Calculated properties

CdTe (F-43m) with As on 6.25% of the Te sites (9.0×10²⁰ cm⁻³), periodic array of neutral dopants, at the undoped r2SCAN+rVV10 lattice, no spin-orbit coupling
functional: r²SCAN
remark: not checked against measurements
dopant scattering potential for holes (rms matrix element times cell volume, between states 0.68 Å⁻¹ apart and 0.19 eV from the band edge): 95 eV Å³

GaSb (F-43m) with Be replacing 1.56% of the Ga atoms (2.7×10²⁰ cm⁻³), neutral dopants in a periodic supercell, lattice constants fixed at the undoped r2SCAN+rVV10 values, without SOC
functional: TASK on r2SCAN geometries
remark: not checked against measurements
dopant scattering potential for holes (rms matrix element times cell volume, between states 0.45 Å⁻¹ apart and 0.22 eV from the band edge): 27 eV Å³

ZnSe (F-43m) with Li on 3.12% of the Zn sites (6.9×10²⁰ cm⁻³), periodic array of neutral dopants, at the undoped r2SCAN lattice, no spin-orbit coupling
functional: HSE06 on r2SCAN geometries
remark: not checked against measurements
dopant scattering potential for holes (rms matrix element times cell volume, between states 0.55 Å⁻¹ apart and 0.19 eV from the band edge): 5 eV Å³

AlP (F-43m) with Be replacing 1.56% of the Al atoms (3.8×10²⁰ cm⁻³), periodically doped with neutral impurities, r2SCAN cell parameters from before doping, excluding SOC
functional: HSE06 on r2SCAN geometries
remark: not checked against measurements
dopant scattering potential for holes (rms matrix element times cell volume, between states 0.50 Å⁻¹ apart and 0.12 eV from the band edge): 33 eV Å³

InAlP2 (P-4m2) with Mg on 12.5% of the In sites (1.4×10²¹ cm⁻³), ordered alloy, periodic array of neutral dopants, at the undoped r2SCAN lattice, no spin-orbit coupling
functional: LAK on r2SCAN geometries
remark: not checked against measurements
dopant scattering potential for holes (rms matrix element times cell volume, between states 0.78 Å⁻¹ apart and 0.21 eV from the band edge): 35 eV Å³

Zn-substituted InAlP₂ (P-4m2, 6.25% of In atoms replaced, dopant density 6.8×10²⁰ cm⁻³), ordered alloy, neutral dopants in a periodic supercell, undoped r2SCAN lattice parameters, without SOC
functional: TASK on r2SCAN geometries
remark: not checked against measurements
dopant scattering potential for holes (rms matrix element times cell volume, between states 0.55 Å⁻¹ apart and 0.19 eV from the band edge): 46 eV Å³

SiGe (F-43m) with Be on 3.12% of the Si sites (7.3×10²⁰ cm⁻³), ordered alloy, periodic array of neutral dopants, at the undoped r2SCAN lattice, no spin-orbit coupling
functional: r²SCAN
remark: not checked against measurements
dopant scattering potential for holes (rms matrix element times cell volume, between states 0.57 Å⁻¹ apart and 0.34 eV from the band edge): 87 eV Å³

GaSb (F-43m) with Ge replacing 3.12% of the Sb atoms (5.5×10²⁰ cm⁻³), neutral dopants in a periodic supercell, lattice constants fixed at the undoped r2SCAN+rVV10 values, without SOC
functional: TASK on r2SCAN geometries
remark: not checked against measurements
dopant scattering potential for holes (rms matrix element times cell volume, between states 0.52 Å⁻¹ apart and 0.30 eV from the band edge): 33 eV Å³

CdTe (F-43m) with Cu replacing 3.12% of the Cd atoms (4.5×10²⁰ cm⁻³), neutral dopants in a periodic supercell, lattice constants fixed at the undoped r2SCAN+rVV10 values, without SOC
functional: r²SCAN
remark: not checked against measurements
dopant scattering potential for holes (rms matrix element times cell volume, between states 0.48 Å⁻¹ apart and 0.18 eV from the band edge): 120 eV Å³

CdTe (F-43m) with Cu replacing 6.25% of the Cd atoms (9.0×10²⁰ cm⁻³), neutral dopants in a periodic supercell, lattice constants fixed at the undoped r2SCAN+rVV10 values, without SOC
functional: LAK on r2SCAN geometries
remark: not checked against measurements
dopant scattering potential for holes (rms matrix element times cell volume, between states 0.68 Å⁻¹ apart and 0.19 eV from the band edge): 140 eV Å³

InSb (F-43m) with Hg replacing 3.12% of the In atoms (4.5×10²⁰ cm⁻³), neutral dopants in a periodic supercell, lattice constants fixed at the undoped r2SCAN+rVV10 values, without SOC
functional: HSE06 on r2SCAN geometries
remark: not checked against measurements
dopant scattering potential for holes (rms matrix element times cell volume, between states 0.48 Å⁻¹ apart and 0.25 eV from the band edge): 76 eV Å³